Formula, Symmetry, Method, Result
C₁₆H₁₄O₄S, No. 2, r2SCAN+rVV10 shifted to the HSE06 gap, refractive index at long wavelengths 1.75; electronic permittivity 3.05; refractive index at 589 nm 1.79; birefringence at long wavelengths 0.279; birefringence at 589 nm 0.320; Abbe number 21
In₂Te₂Se, No. 9, r2SCAN+rVV10 shifted to the HSE06 gap, refractive index at long wavelengths 2.84; electronic permittivity 8.08; refractive index at 589 nm 3.35; birefringence at long wavelengths 0.027; birefringence at 589 nm 0.077; onset of direct absorption at 1 per μm 1.78 eV
LaSr₂NaSe₄, No. 10, r2SCAN+rVV10 shifted to the HSE06 gap, refractive index at long wavelengths 2.28; electronic permittivity 5.21; refractive index at 589 nm 2.43; birefringence at long wavelengths 0.075; birefringence at 589 nm 0.094; onset of direct absorption at 1 per μm 3.12 eV
AcNa₃S₃, No. 148, r2SCAN+rVV10 shifted to the HSE06 gap, refractive index at long wavelengths 1.98; electronic permittivity 3.93; refractive index at 589 nm 2.06; birefringence at long wavelengths 0.009; birefringence at 589 nm 0.009; Abbe number 18
GeH₄, No. 19, r2SCAN+rVV10 shifted to the HSE06 gap, refractive index at long wavelengths 1.62; electronic permittivity 2.61; refractive index at 589 nm 1.64; birefringence at long wavelengths 0.010; birefringence at 589 nm 0.011; Abbe number 39
MnPdO4, P21/c, r2SCAN+U shifted to the HSE06 gap, refractive index at long wavelengths 3.25; electronic permittivity 10.5; refractive index at 589 nm 3.62; birefringence at long wavelengths 0.146; birefringence at 589 nm 0.314; onset of direct absorption at 1 per μm 1.68 eV
BiCa₂SbO₆, No. 146, r2SCAN shifted to the HSE06 gap, refractive index at long wavelengths 2.07; electronic permittivity 4.28; refractive index at 589 nm 2.14; birefringence at long wavelengths 0.026; birefringence at 589 nm 0.022; Abbe number 20
Sc2I3Br, C2/m, r2SCAN+rVV10 shifted to the HSE06 gap, refractive index at long wavelengths 3.36; electronic permittivity 11.3; refractive index at 589 nm 2.24; birefringence at long wavelengths 2.142; birefringence at 589 nm 0.995; onset of direct absorption at 1 per μm 0.58 eV